First-principles data

We ran hybrid DFT (HSE06) on HgSiSe [P3m1, No. 156] (external pressure of 1 GPa) and found that its density of states within about 0.2 eV of the Fermi level is 0.235 states/eV per atom and its mean Fermi velocity is 8.007 10⁵ m/s. We ran rVV10 on C8H26Al2N4 [P-1] (at 4.5 GPa) and found that its hole mass (harmonic mean over directions) is 2.868 m_e. We ran AM05 on Hf2MnIn [P4/mmm, No. 123] and found that its bulk modulus is 127 GPa. When HfZr3CN2 [Imm2] is calculated with DFT (r2SCAN), the density is 8.322 g/cm³, the mean distance to the nearest neighbour is 2.250 Å, the lattice constant a is 4.585 Å, the lattice constant b is 4.587 Å, the lattice constant c is 9.340 Å and the mean distance from the Zr site to its first shell of neighbours is 2.303 Å. When Mg2Au2Ga [Immm, No. 71] (+3% equibiaxial strain in (010)) is calculated with r²SCAN+D4, the density of states within about 0.2 eV of the Fermi level is 0.288 states/eV per atom. When Ta4ReS10 [Cm, No. 8] is calculated with r²SCAN+rVV10, the energy of formation is -1.2 eV per atom. We ran DFT-PBEsol on FeCo3Au3 [Cm, No. 8] (uniaxial strain ∥ [100]: +1.5%) and found that its density of states within about 0.2 eV of the Fermi level is 0.843 states/eV per atom, its spin polarisation near the Fermi level is -61.11 %, its largest spin moment on one atom is 2.743 μB, its energy relative to the unstrained cell is 0.808 meV/atom and its uniaxial stress, positive in tension is 1.266 GPa. When LiCa2RuO6 [I4/m, No. 87] (uniaxial strain ∥ [110]: -0.8%) is calculated with r²SCAN+D3(BJ)-ATM, the net moment is 0.1 μB per atom.